Computed values

| compound | symmetry | system | method | remark | computed direct band gap [eV] |
|---|---|---|---|---|---|
| rhombohedral PbSnSSe(11-20) slab | R3m, rhombohedral | 10.5 Å film | r2SCAN+rVV10 | doubtful: the cells may differ in a second way, such as a distortion that only some of them made, so their differences needn't come from the stated change | 0.799 |